First-principles data

When the etch step (*Si)SiH3 + *Si-H → *Si-*Si + SiH4(g), where the two that stay were already bonded before the step (SiH4 leaving, with a neighbour's H; once the site has reacted with 2 H2) on Si(100)-(2×1) slab fully H-capped at the dimers, one H per dimer atom (1.18 nm² supercell) is calculated with HSE06-D3(BJ)//r2SCAN+rVV10 with a CCSD(T) cluster correction (remark: r2SCAN+rVV10 missed its lab check on desorption; a better way to the gas may need less), the desorption energy of the volatile product is 0.05 eV. We ran rev-vdW-DF2//r2SCAN+rVV10 on the etch step *NbF4 + *F → NbF5(g) (the Nb is an adatom, and takes F from the terrace) on Nb(110) at a terrace loading of 0.8 F/nm² (1.23 nm² supercell) (remark: not checked against measurements; its electronic state is in doubt; other bonds change too) and found that its E_des of the product from its lowest-energy adsorbed state found is 2.37 eV. We ran RPBE//r2SCAN+rVV10 on the etch step (*O)SiF3 + PF5(g) → *OPF4 + SiF4(g) (PF5 breaking the last Si-O back bond; once the site has reacted with 1 HF) on α-quartz SiO2(0001) with 9.7 geminal silanols per nm² (1.44 nm² cell) (remark: not checked against measurements; includes a rearrangement after desorption; other bonds change too) and found that its desorption energy E_des of the volatile product is -3.69 eV. When the etch step *WCl3 + *Cl → WCl4(g) (the W is an adatom, and takes Cl from the terrace) on W(110) with 5.3 Cl per nm² on its terrace (1.13 nm² cell) is calculated with RPBE//r2SCAN+rVV10 (remark: not checked against measurements; a structure isn't fully relaxed; the open-shell product is less sure), the E_des of the product from its lowest-energy adsorbed state found is 2.77 eV. We ran r2SCAN+rVV10 on the reaction O-H* + MoF6 → O-MoF5* + HF on disordered RuO2 layer on Ru(0001), with 3.8 OH per nm² (a model of ruthenium's native oxide) (1.57 nm² cell) (remark: not checked against measurements; one patch of a glass that a learned potential made; the reference surface relaxed to a lower form) and found that its E_des of the gaseous product is 0.70 eV. We ran HSE06-D3(BJ)//r2SCAN+rVV10 on the reaction O-H* + (O)2Zr(NMe2)2* → (O)3Zr(NMe2)* + HNMe2 (later ligand exchange; following O-H* + Zr(NMe2)4 → O-Zr(NMe2)3* + HNMe2 and then O-H* + O-Zr(NMe2)3* → (O)2Zr(NMe2)2* + HNMe2; the grafted Zr is bonded to four O of the surface) on hydroxylated monoclinic ZrO2(-111), with 4.5 bridging OH per nm² (1.33 nm² cell) (remark: not checked against measurements; may be largely strain) and found that its desorption energy of the gas-phase product is 1.65 eV. We ran HSE06-D3(BJ)//r2SCAN+rVV10 on the reaction N-H* + Ta(NtBu)(NEt2)3 → N-Ta(NtBu)(NEt2)2* + HNEt2 (first ligand exchange) on (0001) surface of β-Si3N4 covered by 6.0 NH2 and 6.0 NH per nm² (1.50 nm² supercell) (remark: not checked against measurements; includes a rearrangement after desorption) and found that its desorption energy of the gas-phase product is -0.59 eV. We ran rev-vdW-DF2//r2SCAN+rVV10 on the reaction O-H* + Zr(NMe2)4 → O-Zr(NMe2)3* + HNMe2 (first ligand exchange) on hydroxylated m-HfO2(-111), OH_t = 2.3 nm⁻² and OH_br = 2.3 nm⁻² (t = terminal, br = bridging) (1.31 nm² supercell) (remark: not checked against measurements; includes a rearrangement after desorption) and found that its desorption energy of the gas-phase product is -0.16 eV. When the reaction GeH4(g) + Cl* → GeH3* + HCl(g) (exchange with a surface group; the two bonds swap partners) at a surface Ge atom next to Si on Cl/Si(001)-(2×1) (2.36 nm² supercell) is calculated with r2SCAN+rVV10 (remark: not checked against measurements; includes a rearrangement after desorption), the desorption energy of the gas-phase product is -0.12 eV. When the etch step *Co + *Br → CoBr(g) (the Co is an adatom, and takes Br from the terrace) on Co(0001) at a terrace loading of 1.2 Br/nm² (0.84 nm² supercell) is calculated with rev-vdW-DF2//r2SCAN+rVV10 (remark: not checked against measurements; the open-shell product is less sure; the product is barely a minimum), the desorption energy of the volatile product is 3.72 eV. When the etch step (*Ge)GeCl3 + Cl(g) → *Ge• + GeCl4(g) (Cl• breaking the last Ge-Ge back bond; once the site has reacted with 2 Cl2) on Ge(100)-(2×1) slab fully Cl-capped at the dimers, one Cl per dimer atom (1.28 nm² supercell) is calculated with rev-vdW-DF2//r2SCAN+rVV10 (remark: not checked against measurements; includes the strain of a crowded layer), the desorption energy of the volatile product is 0.32 eV. We ran ωB97M-V//r2SCAN+rVV10 on the reaction O-H* + Hf(NEt2)4 → O-Hf(NEt2)3* + HNEt2 (first ligand exchange) on hydroxylated α-Al2O3(0001), with 15.3 bridging OH per nm² (1.37 nm² cell) (remark: not checked against measurements; includes a rearrangement after desorption; other bonds change too) and found that its desorption energy of the gas-phase product is -1.08 eV. When the reaction N-H* + ZrCp(NMe2)3 → N-Zr(C5H5)(NMe2)2* + HNMe2 (first ligand exchange) on AlN(10-10) with NH2 on every surface Al and H on every surface N, one per atom (0.93 nm² supercell) is calculated with rev-vdW-DF2//r2SCAN+rVV10 (remark: not checked against measurements; includes a rearrangement after desorption), the desorption energy of the gas-phase product is -0.34 eV. We ran r2SCAN+rVV10 on the etch step *MoF2 + *F → MoF3(g) (the Mo is an adatom, and takes F from the terrace) on Mo(110) at a terrace loading of 0.9 F/nm² (1.12 nm² supercell) (remark: not checked against measurements; a structure isn't fully relaxed; the open-shell product is less sure) and found that its desorption energy of the volatile product is 3.96 eV. We ran r2SCAN+rVV10 on the etch step *AlBr + *Br → AlBr2(g) (the Al is an adatom, and takes Br from the terrace) on RuAl(110) with a terrace Br coverage of 1.0 nm⁻² (1.00 nm² supercell) (remark: not checked against measurements; its electronic state is in doubt; r2SCAN+rVV10's magnetism here may be an artefact; the open-shell product is less sure) and found that its desorption energy of the volatile product is 3.83 eV. We ran ωB97M-V//r2SCAN+rVV10 on the etch step *TiF2 + *O + HF(g) + HF(g) → *TiF2-F + *O-H + HF(g) (HF splitting its H-F bond over TiF2 and O, with a second HF as the proton's relay) on fluorinated rutile TiO2(110), with 5.2 terminal F and 5.2 bridging F per nm² (at a site where one Ti atom starts bonded to O at 1.86, O at 1.90, O at 1.90, O at 2.02, F at 1.97, F at 1.97 Å, 1.15 nm² cell) (remark: not checked against measurements; a better way to the gas may need less; sensitive to the slab's thickness; the surface is metastable, as it has a lower form) and found that its desorption energy of the volatile product is 0.33 eV.